Computed values

| formula | space group | case | functional | remark | result |
|---|---|---|---|---|---|
| non-crystalline Ga-Zn oxide of metal composition Ga:Zn = 1:5 | - | Zn atom (with a share of the trapped electrons; neighbours O at 1.95 and 1.99 Å; nearest metal Zn at 2.39 Å; 1.36 Å from the defect) at an O vacancy (charge 0; the missing O was bonded to 4 Zn; nearest metals Zn at 1.4 Å, Zn at 1.9 Å, Zn at 1.9 Å, Ga at 3.3 Å and Zn at 3.5 Å) | LAK ΔSCF on r2SCAN geometries | not checked against measurements; a learned potential made the glass | core-level Zn 2p binding-energy shift (relative to its element's mean in the defect-free film) 0.62 eV |
| heavily aluminum-doped ZnO (P63mc, 2.78% of the zinc replaced, 1.2×10²¹ dopant atoms/cm³) | - | non-SOC calculation, ordered array of neutral impurities, host at its undoped r2SCAN lattice constants | TASK on r2SCAN geometries | not checked against measurements | Fermi level above the conduction band edge (undoped host with as many electrons in jellium) 1.150 eV |
| MgO | Fm-3m | H on O's site, charge +1, no free-carrier scattering, 1e20 defects/cm³, 300 K, relaxation-time approximation | r2SCAN + T-matrix and Boltzmann transport | this method missed its lab check on dopants that give free carriers; the defect's scattering is probably a little low | phonon frequency (below which 50% of the heat is carried) 6.2 THz; phonon mean free path (below which 50% of the heat is carried) 39 nm |
| hexafluoroacetylacetone (enol) adsorbed on bare Co(0001) | - | coverage 0.68 per nm², intact | rev-vdW-DF2 | the same calculation in r2SCAN+rVV10 missed its lab check | adsorption energy (negative if bound) -1.52 eV |
| OH- and NH-terminated β-Si3N4(0001) (6.0 OH/nm², 6.0 NH/nm²) | - | HfCl4 adsorbed on a full inhibitor layer of (dimethylamino)trimethylsilane (bound by SiMe3(NMe2) + H* → SiC3H9* + C2H7N; 2.0 per nm²), A = 1.50 nm², P = 10 Pa | transition-state theory on HSE06-D3(BJ)//r2SCAN+rVV10 | not checked against measurements; the slab has a lower form; with estimated vibrations | log10 of the equilibrium fractional coverage by the intact molecule, ignoring reactions (250 °C) -9.2 |
| low-density amorphous structure of InGaZnO4 at 5.24 grams per cubic centimetre | - | Zn atom (with a share of the trapped electrons; neighbours O at 1.92, 1.95 and 2.41 Å; nearest metal Ga at 2.57 Å; 1.67 Å from the defect) at an O vacancy (charge 0; the missing O was bonded to 1 In, 2 Ga and 1 Zn; nearest metals Zn at 1.7 Å, Ga at 1.8 Å, Ga at 1.9 Å, In at 2.5 Å and Zn at 3.7 Å) | LAK on r2SCAN geometries | such values missed their lab check; a learned potential made the glass | quadrupole coupling C_Q of ⁶⁷Zn 38.2 MHz; field-gradient asymmetry η 0.22 |
| a-In–Ga–Zn–O with cation ratio In:Ga:Zn = 1:4:1 | - | Ga atom (bonded to 6 O; 2.56 Å from the defect) at an O vacancy holding two H (charge +2; as one H on metal and a hydroxyl; the missing O was bonded to 3 Ga; nearest metals Ga at 1.8 Å, Ga at 2.4 Å, Ga at 2.8 Å, Ga at 2.9 Å and Ga at 3.1 Å) | r2SCAN | such values missed their lab check; a learned potential made the glass | quadrupole coupling C_Q of ⁷¹Ga -11.6 MHz; field-gradient asymmetry η 0.68 |
| H_O defect, a single H in place of O, in a-Ga2O3 | - | q = +1, d(H–Ga) = 1.58 Å, d_min(H···O) = 2.55 Å | r2SCAN | a learned potential made the glass; this method's wavenumbers just missed their lab check | highest harmonic wavenumber of H 1804 cm-1; Bader charge of H -0.44 e |
| clean (100) surface of TiN | - | pentanenitrile adsorbed, cell footprint 1.16 nm² | r2SCAN+rVV10 | not checked against measurements | molecular adsorption energy (negative if bound) -1.06 eV |
| Si–Si bond scission by HF2⁻ in water for the silicon model cluster SiH2F–SiH3 | - | 3 extra explicit H2O, [etchant] = 1 M, associative pathway | ωB97M-V/C-PCM//B3LYP-D4 | this method missed its lab check; the change with temperature is unreliable | log10 of the Eyring rate per bond in s⁻¹ (80 °C, 1 mol/L of etchant) 1.9 |
| gaseous Ta(OMe) | - | name: methoxotantalum | PBE0-D3(BJ)//ωB97X-D3(BJ) | not checked against measurements; a ground state's spin is unsure | adiabatic ionization energy 6.34 eV |
| clean Mo(110) surface | - | O atom (in CH3O; bonded to C, and to 3 Mo of the surface) of reacted MeOH (split into CH3O (on Mo) and H (on Mo)), coverage 0.89 × 10¹⁴ cm⁻² | r2SCAN ΔSCF on r2SCAN+rVV10 geometries | not checked against measurements; other products may be lower | core-level O 1s binding-energy shift (relative to O bonded to H and C in gaseous MeOH, after adding the adsorbate-free surface's work function) -2.27 eV; initial-state part of the O 1s shift (relative to O bonded to H and C in gaseous MeOH, after adding the adsorbate-free surface's work function) 2.26 eV; final-state (screening) part of the O 1s shift (relative to O bonded to H and C in gaseous MeOH, after adding the adsorbate-free surface's work function) -4.53 eV |
| substitutional nitrogen impurity (N_O) in an amorphous oxide of In and Ga in the atomic ratio 1:2 | - | at an O position whose bonds measured 1.89 and 2.10 Å to Ga and 2.21 and 2.24 Å to In before the defect was created | DD-PBE0 | a learned potential made the glass; not checked against measurements, and a related check on crystals missed; one site in one model | reaction energy of filling the O vacancy (negative if favourable) (from ½N2, charge 0 when empty and -1 when filled, Fermi level at the conduction band minimum) -0.68 eV; reaction energy of filling the O vacancy (negative if favourable) (from ½N2, charge +2 when empty and -1 when filled, Fermi level at the conduction band minimum) -1.21 eV |
| monoclinic HfO2 | P21/c | interstitial Mo, net spin 1 μB at charge -3 and 0 μB at charge -4 | HSE06 + one-dimensional multiphonon theory | one charge is never the lowest (negative U); the repulsion is overstated; such values missed their lab check badly, and real capture can be far faster | direct multiphonon capture cross-section at 300 K (electron capture at charge -3) 3.4e-24 cm²; direct multiphonon capture cross-section at 450 K (electron capture at charge -3) 2e-22 cm²; direct multiphonon capture coefficient at 300 K (electron capture at charge -3) 3.2e-17 cm³/s; activation energy of the capture cross-section near 300 K (electron capture at charge -3) 0.30 eV |
| dissociation of adsorbed CO into C and O adatoms on Ru(0001) at an initial O coverage of 11.8 nm⁻² | - | 1.02 nm² of surface per periodic cell | RPBE//rev-vdW-DF2 | not checked against measurements | reaction energy (each species adsorbed separately) 2.47 eV |
| OH-terminated amorphous SiO2 (4.1 OH nm⁻²) | - | reaction O-H* + Si2H6 → O-SiH2(SiH3)* + H2, cell footprint 1.45 nm² | r2SCAN+rVV10 | one patch of a glass that a learned potential made; the slab has a lower form | H-H distance at the transition state (a bond that the reaction forms) 1.04 Å; Si-O distance at the transition state (a bond that the reaction forms) 1.82 Å; O-H distance at the transition state (a bond that the reaction breaks) 1.17 Å; Si-H distance at the transition state (a bond that the reaction breaks) 1.73 Å; lower bound on the transition state's imaginary frequency 955 cm-1; zero-point correction to the transition-state energy (relative to the separated reactants) -0.09 eV |
| reactant complex of the gas-phase oxidative addition Ir(acac) + NH3 → IrH(acac)(NH2) | - | singlet; acac: acetylacetonate | ωB97M-V//ωB97X-D3(BJ) | not checked against measurements | enthalpy at 298 K relative to the separated reactants -169.5 kJ/mol |
| alpha-Al2O3 | - | P atom occupying an O lattice site, μ_tot(q = 0) = 1 μB, μ_tot(q = -1) = 0 μB | HSE06 | such energies were too low in their lab check | vertical emission energy if radiative (electron capture at charge 0) 2.54 eV; vertical photoionization energy (electron release from charge -1) 4.90 eV; vertical emission energy if radiative (hole capture at charge -1) 3.22 eV; vertical photoionization energy (hole release from charge 0) 5.58 eV |
| abstraction reaction MoO2I2 + CH3 → MoO2I + CH3I in the gas phase | - | - | ωB97X-D3(BJ) | - | Hirshfeld charge on the Mo in the first product 0.79 e; C-I distance (new bond in the second product) 2.12 Å; C-I Mayer bond order (new bond in the second product) 1.05; Hirshfeld charge on the C in the second product -0.12 e |
| bixbyite In2O3 | Ia-3 | K on In's site, on the 8a site with 6 O neighbours at a mean 2.18 Å, in the growth that favours it most, with chemical potentials relative to the elements of -2.09 eV for K and -2.98 eV for In | r2SCAN with HSE06 band edges + a polaron self-interaction correction | not checked against measurements | formation energy with Fermi level at valence band top (charge -1) 5.82 eV; formation energy with Fermi level in mid gap 4.52 eV |
| a-In–Ga–Zn–O with cation ratio In:Ga:Zn = 2:1:1 | - | Ga atom (bonded to 4 O; 3.94 Å from the defect) at interstitial H (charge -1; as H on metal; nearest metals Ga at 1.8 Å, In at 2.0 Å, Zn at 2.5 Å, In at 3.1 Å and Ga at 3.2 Å) | HSE06 on r2SCAN geometries | such values missed their lab check; a learned potential made the glass; usually not the lowest form at this charge | quadrupole coupling C_Q of ⁷¹Ga -16.2 MHz |
| wurtzite Al0.67Sc0.33N containing 8.33 at.% boron relative to total cations | - | single-domain (0001) epitaxial film, 0% biaxial strain, alloy modeled by one Al28Sc16B4N48 SQS | r2SCAN+rVV10 | not checked against measurements | piezoelectric constant e33 2.14 C/m²; piezoelectric constant e31 -0.80 C/m²; piezoelectric constant e15 -0.26 C/m²; piezoelectric constant e31,f of a clamped film -2.17 C/m² |
| a-In–Ga–Zn–O with cation ratio In:Ga:Zn = 4:1:1 | - | O atom (bonded to 2 In and 1 Zn at 1.91 to 2.11 Å), quenched, defect-free, sample ID 2 | r2SCAN with semicore states | such values missed their lab check; a learned potential made the glass | quadrupole coupling C_Q of ¹⁷O 5.57 MHz |
| pristine Mo(110) compared to a-SiO2 with a surface OH density of 4.1 per nm² | - | initial uptake of Mo(CO)6 after the inhibitor butylphosphonic acid (100 Pa; a layer with a one-molecule gap in each cell wherever it stays), p_precursor = 10 Pa | transition-state theory on r2SCAN+rVV10 (no better than guessing on published processes) | this method missed its lab check on sticking probabilities; first steps on ideal surfaces, not a film's selectivity; one patch of a glass that a learned potential made; the slab has a lower form; this approach missed its lab check on selectivity; uptake on Mo(110) may be too low; uptake on SiO2 may be too high | log10 of the uptake rate on Mo(110) over that on SiO2 (150 °C) -57.6; log10 of the uptake rate on Mo(110) over that on SiO2 (250 °C) -47.2; log10 of the uptake rate on Mo(110) over that on SiO2 (350 °C) -40.2 |